Simulation summary

With PBEsol, we obtain for diffusion of the Sc self-interstitial along the coincidence interface of Al3Sc(111) with N-terminated TiN(111) (matched at 1:4 surface cells, rotated by 0°, TiN strained by -3.4% and -3.4%) (remark: the same calculation in r2SCAN missed its lab check; an idealized interface; the defect's lowest form includes an antisite, and might come apart; a path might leave an antisite behind) a migration barrier along [10-1] of 2.48 eV, a migration barrier along [-12-1] of 2.48 eV, a lowest-direction migration energy relative to bulk of 1.67 eV and a migration barrier in the easiest direction minus the bulk's, plus the segregation energy of -0.28 eV. Calculations on a Ti interstitial defect (Ti_i) in ordered Ga0.125Al0.875N in Cm (an ordered alloy) with HSE06 (remark: a lower state may be missing; less sure for a partly filled d or f shell; the host's gap may be too narrow; this method missed its lab check) yield an ε(+4/+3) − E_v of 0.87 eV, an E_c − ε(+4/+3) of 4.36 eV, an ε(+3/+2) − E_v of 2.06 eV, an E_c − ε(+3/+2) of 3.17 eV, an ε(+2/+1) − E_v of 3.75 eV and an E_c − ε(+2/+1) of 1.48 eV. Calculations on perovskite-phase BaTiO3 with Zr occupying 2 of the Ti sites in 8 formula units (one quasi-random cell, stress-free, space group Cm) with r²SCAN+rVV10 (remark: not checked against measurements) yield a maximum deviation of oxygen from its ideal crystallographic position of 0.10 Å. Calculations on H adatom on Ir(211) with optB88-vdW//rev-vdW-DF2 (remark: the same calculation in rev-vdW-DF2 missed its lab check) yield a formation energy E_f with respect to gaseous H2 of -0.71 eV. Calculations on an In atom (bonded to 6 O; to 5 O without the defect; 2.78 Å from the defect) at interstitial H (charge -1; as a hydroxyl; nearest metals Ga at 2.5 Å, In at 2.6 Å, In at 2.8 Å, In at 2.8 Å and In at 3.1 Å) in amorphous InGaZnO4 with a low mass density of 5.24 g cm⁻³ with r2SCAN (remark: such values missed their lab check, which had only other elements; a learned potential made the glass; metals trap two of the electrons, and in HSE06 such forms are almost never as stable as charge +1) yield an indium-115 quadrupolar coupling C_Q of 224 MHz and an electric field gradient asymmetry parameter of 0.49. With PBEsol on HSE06 geometries, we obtain for a complex of C on the N site and a N-site vacancy (CN–VN) in AlN (charge +1, spin 1/2, about Cs symmetry, nucleus: C with 4 Al at 1.85 to 1.99 Å, part of the defect, 4.44 Å from the atom with the most spin) an isotropic HFCC for ¹³C of 15.9 MHz, a ¹³C anisotropic hyperfine parameter b (A∥ = a + 2b) of 11.7 MHz and an atomic spin population (Voronoi partitioning) of 0.123 electrons. Calculations on I migration by the interstitial mechanism in Al3Sc in Pm-3m (at rest I takes a site of Al and pushes that atom out) with PBEsol + harmonic transition-state theory on rescaled r²SCAN geometries and vibrations (remark: not checked against measurements; the small cell strains the interstitial, raising its energy; the small cell strains the saddle, raising its energy; most of the impurity would be trapped at vacancies, so a measured diffusivity would be lower) yield a log₁₀ D (D in m²/s) at 100 °C of -23.5, a log₁₀ D (D in m²/s) at 400 °C of -16.1, a log₁₀ D (D in m²/s) at 800 °C of -12.7, an Arrhenius activation energy E_a of diffusion at 400 °C of 1.23 eV and a log10 of the diffusion pre-exponential factor D_0 (m²/s) at 400 °C of -6.9. Calculations on a free-standing (110) film of 8 cation layers cut from monoclinic (P21/c) ZrO2 (with 4 H2O taken up on each face per 39 Å² cell) with r²SCAN+rVV10 (remark: not checked against measurements) yield an average bond length of 3-fold coordinated surface O of 2.09 Å, an average q_Bader of surface O bound to 3 cations of -1.30 e, a mean d(M–OH) for surface OH bonded to 1 cation of 2.15 Å, an average net charge from Bader analysis of surface OH coordinated to 1 metal center of -0.70 e, a mean cation–OH bond distance for 2-fold coordinated OH at the surface of 2.18 Å and a ⟨q_Bader⟩ of μ_2-OH at the surface of -0.70 e. Calculations on the reaction AlCl3* → Al vacancy + AlCl3(g) at a top Al atom (originally bonded to 5 F) on (11-20) facet of α-AlF3 (1.39 nm² cell) with r²SCAN+rVV10 (remark: not checked against measurements; a state may be metastable) yield a desorption energy of the etching product of 2.86 eV. Calculations on gaseous PH2(OSiMe3) (name: (trimethylsiloxy)phosphine) with ωB97M-V//ωB97X-D3(BJ) yield a weight of P-centered 3p orbitals in the vertical-ionization hole orbital of 54 %, a weight of O-centered 2p orbitals in the vertical-ionization hole orbital of 16 %, a weight of P-centered 3s orbitals in the vertical-ionization hole orbital of 14 %, a weight of H-centered 1s orbitals in the vertical-ionization hole orbital of 11 % and an rms radius of the orbital vacated by ionization without geometry relaxation of 1.6 Å. With ωB97M-V//r²SCAN+rVV10, we obtain for SiH3(NMe2) adsorbed on Si0.5Ge0.5(100)-(2×1), with one H on each dimer atom (coverage 0.82 per nm², intact) (remark: not checked against measurements; one random arrangement of the alloy) a ΔE_ads (negative means binding) of -0.47 eV. Calculations on a Si dangling bond (backed by three O) with added O near the interface of SiO2 on the polar faces of 4H-SiC (4.6 Å into the amorphous SiO2 from interface 1, the Si face, (0001), of 4H-SiC against SiO2) with HSE06 (remark: one site in one model; this method missed its lab check) yield an isotropic 17O hyperfine parameter at the most spin-polarized atom in charge state 0 of -36.2 MHz. Calculations on the splitting of a free AsBr2 molecule into neutral AsBr and Br fragments with r²SCAN-D4//ωB97X-D3(BJ) (remark: not checked against measurements) yield a bond cleavage energy at 0 K of 2.71 eV. Calculations on the solution-phase oxidation by HO2⁻ of the Ge–Si linkage in Ge(GeH3)2(OH)–SiH3 (a cluster mimicking SiGe, with water as solvent) (3 further explicit waters, etchant at 1 mol/L, multistep oxidation) with r²SCAN-D4/SMD//B3LYP-D4 (remark: this method missed its lab check; no saddle was found, so a constrained structure stands in for it) yield a Gibbs free energy of TS2 (Ge–Si bond cleavage) relative to the separated reactants at 25 °C of 17.2 kJ/mol. With harmonic transition-state theory on RPBE//rev-vdW-DF2, we obtain for the elementary step MoO(OH)* + * → MoO2* + H* on Mo(321) a log₁₀ of the forward rate constant k_f (s⁻¹) at 200 °C of 8.9, a log₁₀ of the forward rate constant k_f (s⁻¹) at 300 °C of 9.6, a log₁₀ of the forward rate constant k_f (s⁻¹) at 400 °C of 10.1 and a common logarithm of the rate constant of the back reaction in s⁻¹ per site, at 300 °C and unit coverages of -2.0. Calculations on tetrakis(dimethylamido)hafnium adsorbed on a full inhibitor layer of acetylacetone (enol) (bound by Hacac + OH* → C5H7O2* + H2O; 3.6 per nm²), less one molecule per cell, on amorphous Al2O3 with 7.2 OH/nm² (1.11 nm² cell) with r²SCAN+rVV10 (remark: not checked against measurements; one patch of a glass that a learned potential made; the slab has a lower form) yield a molecular ΔE_ads (negative for binding) of -0.80 eV.